DFT results

## L12 Fe3Pt
PBE results
net magnetization: 2.11 Bohr magnetons per atom
experimental value: saturation moment per atom = 2.24 μB (Cu3Au type, 0 K, ordered state)

## Ag3AuHg4Te4I4 in No. 6
r2SCAN0 results
theoretical energy band gap: 2.55 eV

## MoPt2 in No. 71
PBE results
density of states N(E) averaged over approximately EF ± 0.2 eV: 0.592 states/eV per atom
average electron speed at the Fermi level: 5.455 10⁵ m/s

## ordered In0.6Al0.4P0.8As0.2 in No. 160, (11-20) surface plane, 6.1-Å-thick slab
PBEsol+D3(BJ) results
remark: doubtful: it includes the strain energy of another functional's geometry
specific surface energy: 1.05 J/m^2

## Zn3S2Se in No. 44, (010) surface plane, 11.6-Å-thick slab
PBEsol+D3(BJ) results
theoretical energy band gap: 2.22 eV

## ordered In0.5Ga0.5Se in No. 160, ultrathin sheet, 4 layers thick
PBE0@PBE results
theoretical direct band gap: 1.875 eV

## PbCdTe2 in No. 166, (11-20) surface plane, 6.6-Å-thick slab
PBEsol results
electron affinity: 4.55 eV

## delafossite copper indium oxide in No. 166, substitutional Mg impurity at the In site, 1/7 substitution
PBE results
ΔE_sub: -1.86 eV

## Pd2SiGe in Pmc21
LDA results
density of states N(E) averaged over approximately EF ± 0.2 eV: 0.245 states/eV per atom

## HfZr3NbC3N2 in No. 44
PBEsol results
atomic volume: 11.9 Å^3/atom

## InGa2As2Sb in P3m1, neutral Sb-on-In antisite, 24-atom cell, from the pure elements
PBE+D3(BJ) results
remark: doubtful: it includes the strain energy of another functional's geometry
formation energy E_f: 1.82 eV

## ordered ZnSe0.5Te0.5 in No. 156
PBE results
remark: without LO-TO splitting
top zone-centre optical mode: 197 cm^-1

## WVS2Se2 in No. 156, neutral Se antisite on the W site, 24-atom simulation cell, with respect to the elemental phases
PBE results
remark: doubtful: it includes the strain energy of another functional's geometry
formation energy E_f: 5.78 eV

## GaAlNP in P3m1, (11-20) surface, 5.3 Å film
r2SCAN results
VBM depth below vacuum: 5.63 eV

## TiTaTe4 in No. 164, substitutional Hf impurity at the Ti site, 1/4 substitution
PBE results
density of states N(E) averaged over approximately EF ± 0.4 eV: 0.517 states/eV per atom

## SnGeS2Se2 in P21/m
PBE+D3(BJ) results
G_VRH: 22.17 GPa
polycrystalline Young's modulus (Hill): 55.43 GPa
Poisson's ratio from the Hill-averaged bulk and shear moduli: 0.250